Compound  Space group  System  Method  Remark  Defect formation energy [eV]
intermetallic CaY₃Ag₄  P4/mmm  Yᵢ⁰ defect, 32-site supercell, all Δμ = 0 relative to the elemental phases  TM  doubtful: it includes the strain energy of another functional's geometry  3.0
Pb2TeO5  P-1  neutral Te-on-Pb antisite (site 2 of 2), 32-atom cell, from the pure elements  HSE06  -  0.1